DFT results

r2SCAN meta-GGA gives a Si dangling bond (backed by two Si and one Ge, a centre of the Pb family) near the interface of SiO2 on Si0.75Ge0.25(001) strained to Si (0.9 Å into the Si0.75Ge0.25 from interface 1) (remark: one site in one model; one charge is only metastable; the same calculation in HSE06 failed its lab check on Si and SiC) a +1/0 CTL relative to the Si0.75Ge0.25 VBM of -0.28 eV.